DFT results

C6N6O3 [P63/m]; rVV10; elastic tensor component C33 22.63 GPa; elastic tensor component C44 3.52 GPa; ν_H 0.320
Fe7Pt [Im-3m]; HSEsol; calculated VBM–CBM gap 0.00 eV
Gd2Co5IrPt4 [Immm]; GGA-PBEsol; ΔE_mix vs. P6/mmm GdIr3Pt2 and P6/mmm GdCo3Pt2 0.713 meV/atom; ν_H 0.325; polycrystalline P-wave velocity 4.361 km/s; v_t (polycrystal) 2.220 km/s; θ_D from elastic constants 296.6 K
LiAuH2 [R-3m]; r²SCAN; V/N 10.7 Å^3/atom